First-principles data

the aqueous equilibrium C4H7NO4 ⇌ C4H6NO4⁻ + H⁺, ligand, in any protonation state: L-aspartate
functional: LC-ωPBE-D3(BJ)/SMD//B3LYP-D4 with no outer waters and a literature proton hydration energy
remark: the same calculation in ωB97M-V/SMD missed its lab check; the method's mean absolute error on like measurements is 3.8 log units
pKa at 25 °C: 7.8

metathesis reaction NbCl5 + SiH2I2 → NbCl4I + SiH2ClI in the gas phase
functional: transition-state theory with Eckart tunneling on ωB97M-V//ωB97X-D3(BJ)
remark: not checked against measurements
log10 of the reaction probability per collision (100 °C, high-pressure limit): -15.4
log10 of the reaction probability per collision (200 °C, high-pressure limit): -13.4
log10 of the reaction probability per collision (300 °C, high-pressure limit): -12.0
log10 of the reaction probability per collision (400 °C, high-pressure limit): -11.1

amorphous In-Ga-Zn oxide (In:Ga:Zn = 3:2:1), In atom (bonded to 6 O; 3.79 Å from the defect) at an O vacancy (charge 0; the missing O was bonded to 3 In and 1 Ga; nearest metals Ga at 1.4 Å, In at 1.8 Å, In at 2.3 Å, In at 2.9 Å and Ga at 3.7 Å)
functional: r2SCAN
remark: not checked against measurements; a learned potential made the glass; the structure isn't a minimum in HSE06; with the core hole its sign may differ
initial-state In 1s binding-energy shift (relative to its element's mean in the defect-free film): -0.15 eV
initial-state In 1s binding-energy shift (relative to the same atom without the defect): -0.16 eV

zincblende GeSi, F atom occupying a Ge lattice site (FGe)
functional: HSE06
distance from the F atom to its nearest neighbour, Si (charge +1): 1.66 Å
displacement of the F atom from the lattice site (charge +1): 0.90 Å
distance from the F atom to its nearest neighbour, Si (charge 0): 1.65 Å
displacement of the F atom from the lattice site (charge 0): 1.01 Å
distance from the F atom to its nearest neighbour, Si (charge -1): 1.67 Å
displacement of the F atom from the lattice site (charge -1): 1.27 Å

hexagonal WS2 (2H, P63/mmc) with 6.25% Br occupancy of the S site (2.3×10²¹ Br atoms/cm³), neutral dopants periodically arranged in the layered bulk, cell fixed to the undoped r2SCAN+rVV10 one, spin-orbit interaction omitted
functional: LAK on r²SCAN+rVV10 geometries
remark: the same calculation in HSE06 missed its lab check
calculated change in the band gap on doping (between the host-like band edges): -0.187 eV

gas-phase ion-pair formation e⁻ + Te(vinyl)Cl → Te(vinyl)⁺ + Cl⁻ + e⁻
functional: PBE0-D3(BJ)//ωB97X-D3(BJ)
remark: not checked against measurements
thermochemical threshold energy at 0 K: 7.31 eV

IGZO in P2/m, No. 10, Se atom occupying an O lattice site (SeO), cation-ordered structure, O site coordinated by 1 Ga + 3 In, average distance 2.15 Å, total magnetic moment 1 μB for q = +3 and 0 μB for q = +2, metastable configuration for q = +2
functional: HISS
remark: it has rearranged away from the named sites; one charge is never the lowest (negative U); an unsure charge correction; one vibration describes it poorly; such barriers missed their lab check, and real ones can be far lower
classical capture barrier from the configuration-coordinate curves (electron capture at charge +3): 0.24 eV
Marcus capture barrier (electron capture at charge +3): 0.36 eV
classical capture barrier from the configuration-coordinate curves (hole capture at charge +2): 0.00 eV
Marcus capture barrier (hole capture at charge +2): 0.03 eV

the gas-phase dissociation AlF2Cl → AlF2 + Cl
functional: CCSD(T)//ωB97X-D3(BJ)
remark: not checked against measurements
bond dissociation energy at 0 K: 5.00 eV

amorphous In-Ga oxide (In:Ga = 1:1), O atom (neighbours Ga at 1.85 Å (which has 4 O), Ga at 1.89 Å (4 O), In at 2.06 Å (4 O); 2.78 Å from the defect) at an O vacancy (charge +1; the missing O was bonded to 2 In and 1 Ga; nearest metals Ga at 2.0 Å, In at 2.1 Å, In at 2.2 Å, Ga at 3.7 Å and In at 3.7 Å)
functional: HSE06 on r²SCAN geometries
remark: not checked against measurements; a learned potential made the glass; this form is never the stable one in HSE06
isotropic ¹⁷O hyperfine coupling: -60.1 MHz
principal ¹⁷O hyperfine value (smallest in size): -52.3 MHz
principal ¹⁷O hyperfine value (middle in size): -52.8 MHz
principal ¹⁷O hyperfine value (largest in size): -75.0 MHz

single W atom on free-standing monolayer 1H-TaS2 with one S of the top layer substituted by O, at the saddle point for penetration through the sheet
functional: rev-vdW-DF2
shortest W-Ta distance: 2.56 Å
deformation energy of the sheet: 5.52 eV

gas-phase dissociative electron attachment e⁻ + AlMe2(O2CH) → AlMe2 + O2CH⁻
functional: B2GP-PLYP-D3(BJ)//ωB97X-D3(BJ)
remark: not checked against measurements
thermochemical threshold energy at 0 K: 2.52 eV

bare RuAl(110) surface, surface Ru atom (bonded to 6 Al and 4 Ru, and to Cl of the adsorbate; 0.1 Å above the adsorbate-free surface's top heavy atom; one of 3 alike) beside intact adsorbed MoOCl4, at a coverage of 1.00/nm²
functional: RPBE ΔSCF on r²SCAN+rVV10 geometries
remark: its lab check passed, but had no case like this; its calibration, in a metal, may not carry over; at best metastable, as a reacted form is lower
core-level Ru 3d5/2 binding energy (from the Fermi level, calibrated to one measured line): 278.76 eV

monoclinic zirconia, Ru atom occupying a Zr lattice site (RuZr), N↑ − N↓ equivalent to 1 μB at q = -3 and 0 μB at q = -4, higher-lying local minimum at q = -4
functional: r2SCAN
remark: one charge is never the lowest (negative U); it has rearranged away from the named sites; such values missed their lab check
relaxation energy (charge -3, from the geometry of charge -4): 0.90 eV
Huang Rhys factor (charge -3, from the geometry of charge -4): 38
effective phonon energy (charge -3, along the -3/-4 configuration coordinate): 18 meV
relaxation energy (charge -4, from the geometry of charge -3): 0.86 eV
Huang Rhys factor (charge -4, from the geometry of charge -3): 30
effective phonon energy (charge -4, along the -3/-4 configuration coordinate): 22 meV

Ni_5 cluster on the clean Ti-terminated TiN(111) surface, non-reacted adsorption configuration
functional: PBEsol
remark: the same calculation in r2SCAN+rVV10 missed its lab check; includes a change of the slab's own moment; the slab's magnetism may be an artefact
energy of the heaped or upright form less the flat-lying form: 1.91 eV

adsorbed atomic Ta on Si/Ta-terminated TaSi2(11-20) (C40 structure), ideal bulk truncation, energetically most favorable termination
functional: PBEsol
remark: not checked against measurements; this ideal face wouldn't be stable in equilibrium
effective formation energy (against the bulk, stoichiometric crystal at 300 °C): 1.13 eV

InP (F-43m) with Mg on 6.25% of the In sites (1.2×10²¹ cm⁻³), periodic array of neutral dopants, at the undoped r2SCAN+rVV10 lattice, no spin-orbit coupling
functional: TASK on r²SCAN geometries
remark: not checked against measurements
Fermi level below the valence band edge (undoped host with as many holes in rigid bands): 0.286 eV
density of states at the Fermi level (undoped host with as many holes in rigid bands): 6.8e+21 per eV per cm³

Al(CH3)F2 on Al-terminated Al3Ta(110)
functional: optB88-vdW//rev-vdW-DF2
remark: the same calculation in rev-vdW-DF2 missed its lab check
adsorption energy (negative if bound): -2.10 eV
formation energy (against Al(s), CH4(g), HF(g) and H2(g)): -4.45 eV

tetragonal pentamolybdenum trisilicide in I4/mcm, No. 140
functional: r2SCAN
lattice constant a: 9.6412 Å
lattice constant c: 4.8938 Å
experiment: a = 9.648, c = 4.91 Å (W5Si3 type)

the aqueous oxidation of the Ge-Si bond of GeH2(SiH3)-SiH3 (a cluster model of SiGe) by H2O2 with HCl, 3 further explicit waters, etchant at 1 mol/L, its parts already together, one-step oxidation
functional: ωB97M-V/C-PCM//B3LYP-D4
remark: this method missed its lab check
Gibbs energy of the reactant complex relative to the separated reactants (25 °C): 37.3 kJ/mol
Gibbs energy of the transition state relative to the separated reactants (Ge-O forms, Si-O forms, Ge-Si breaks, O-O breaks and H transfer, 25 °C): 144.2 kJ/mol
Gibbs energy of the product complex relative to the separated reactants (25 °C): -425.1 kJ/mol

the aqueous equilibrium [MoCl4(H2O)2] + Cl⁻ ⇌ [MoCl5(H2O)]⁻ + H2O
functional: LC-ωPBE-D3(BJ)/SMD//B3LYP-D4 with no outer waters
remark: the same calculation in ωB97M-V/SMD missed its lab check; the method's mean absolute error on like measurements is 8.8 log units
log10 of the binding constant at 25 °C: 8.1

the gas-phase ion-pair formation e⁻ + Ga(O)H → GaO⁺ + H⁻ + e⁻
functional: CCSD(T)//ωB97X-D3(BJ)
remark: not checked against measurements
thermochemical threshold energy at 0 K: 12.40 eV

the gas-phase dissociation LuOCl → LuO + Cl
functional: PBE0-D3(BJ)//ωB97X-D3(BJ)
remark: not checked against measurements
bond dissociation energy at 0 K: 4.36 eV

the gas-phase dissociative electron attachment e⁻ + SiMe2Ph → SiMePh + CH3⁻
functional: PBE0-D3(BJ)//ωB97X-D3(BJ)
remark: not checked against measurements
thermochemical threshold energy at 0 K: 2.87 eV

methyl-terminated OSG (SiCOH) with Me/Si = 1.0 (Si22C22O33H66 cell), one CO2 molecule, transition-state structure in one cell's limiting constriction, whose centre lies 2.23 Å from the nearest atom of the undistorted network, shortest contact 2.40 Å from guest O to host H
functional: r²SCAN+rVV10
remark: the glass is a bond-switching model; one of the path's saddles is unconfirmed, so the barrier may be too low
Bader charge of the molecule: -0.02 e
longest bond length in the molecule: 1.169 Å
largest displacement of an atom of the glass: 1.20 Å
strain energy of the glass: 0.11 eV

gas-phase ion-pair formation e⁻ + SnH2(CF3) → SnH2⁺ (as loosely held pieces) + CF3⁻ + e⁻
functional: CCSD(T)//ωB97X-D3(BJ)
remark: not checked against measurements
thermochemical threshold energy at 0 K: 7.63 eV

gas-phase dissociative electron attachment e⁻ + P(vinyl)2 → P(vinyl) + C2H3⁻
functional: CCSD(T)//ωB97X-D3(BJ)
remark: not checked against measurements
thermochemical threshold energy at 0 K: 2.45 eV

aqueous reaction Si(NH2)3-NH2 + NH2O⁻ (Si–N scission, SiN_x cluster model), 1 M etchant, 3 more waters treated explicitly, associative channel
functional: PBE0-D3(BJ)/SMD//B3LYP-D4
remark: this method missed its lab check; ωB97M-V's Si-N barriers are far below those from measured etch rates
Gibbs energy barrier at 25 °C (largest rise from the reactants or any minimum reached first): 56.7 kJ/mol
log10 of the Eyring rate per bond in s⁻¹ (25 °C, 1 mol/L of etchant): 2.9

pentatungsten trisilicide in I4/mcm, No. 140, N substituting for W in an off-center position, 4b sublattice of W
functional: LAK + defect scattering theory
remark: not checked against measurements; spin-orbit coupling would change it
residual resistivity in the dilute limit (averaged over directions): 59.3 μΩ cm per at.%

Cl-covered Si(111), reaction H(g) + Cl* → HCl(g) (abstraction by a radical) at a surface Si atom, 1.15 nm² cell
functional: HSE06-D3(BJ)//r²SCAN+rVV10 with a CCSD(T) cluster correction
remark: not checked against measurements
adsorption energy before reaction (negative if bound): -0.02 eV
reaction energy (from the separated reactants to the separated products): -0.41 eV
reaction energy (from the separated reactants to the adsorbed products, before desorption): -0.64 eV
desorption energy of the gaseous product: 0.24 eV

Rh in Fm-3m, free-standing 3.08 nm thick (111) film, 14 atomic layers, 300 K, current along [10-1], by projection on atomic spheres
functional: r2SCAN
remark: magnetic here, unlike the bulk, perhaps spuriously; functionals differ widely on its moments
share of the ballistic conductance (layer 7 from the top): 7.0 %

vanadium on W's site in free-standing monolayer WSSe (Janus 2H)
functional: r²SCAN+rVV10
most stable charge with Fermi level in mid gap: -1 e

NiW2B2 in Immm, No. 71, r2SCAN-relaxed structure, a < b < c
functional: PBEsol
mean Fermi velocity: 4.15 ×10⁵ m/s